ordered Hf0.5Zr0.5N in #166 (compare: structure) was studied in GGA-PBEsol, where its V_PBEsol equals 11.60 Å3/atom and its formation energy calculated with the PBEsol functional equals -1.913 eV/atom. Sc3VO6 in #148 was studied in r²SCAN+U, where its theoretical smallest valence-to-conduction band separation at the same k-point equals 1.41 eV. LiBaP in #194 was studied in r²SCAN+rVV10, where its bulk modulus B equals 43 GPa. ZnCo2Se4 in #156 was studied in r²SCAN+rVV10 (remark: without scattering by electrons or spins; metallic, and in good metals electrons carry most of the heat; the lattice part leaves out scattering by electrons, so may be too high), where its a-axis lattice thermal conductivity at 300 K (r2SCAN, phonon BTE) equals 6.40 W/m·K, its lattice thermal cond. κ_latt ∥ b (T = 300 K, r2SCAN, Boltzmann eq.) equals 6.40 W/m·K, its lattice contribution to the c-axis thermal conductivity at 300 K from Boltzmann transport theory at the r2SCAN level equals 0.54 W/m·K, its isotropic average of the lattice thermal conductivity tensor at 300 K without isotopic disorder (phonon Boltzmann equation, r2SCAN meta-GGA) equals 4.59 W/m·K and its maximum directional lattice thermal conductivity at 300 K from the Boltzmann transport equation with r2SCAN equals 6.40 W/m·K. BiRuF6 in #148 was studied in r²SCAN (remark: the magnetic order is undecided), where its largest site-resolved magnetic moment equals 0.66 μ_B, its μ_0M equals 0.00 T and its energy of the lowest non-ferromagnetic order relative to the ferromagnetic state equals 0.0 meV per magnetic atom. Y3Te5 in Pmmm was studied in r²SCAN+rVV10, where its ΔE_f equals -1.43 eV/atom. Within HSE, Ca3N2 in #12 (temperature: 300) is found to have a BTE-predicted c-direction phonon thermal conductivity κ_ph at 300 K in HSE06 of 2.29 W/m·K. Within r²SCAN, K4Pt3S5 in #193 is found to have a magnetization M of 0.00 Bohr magnetons per atom.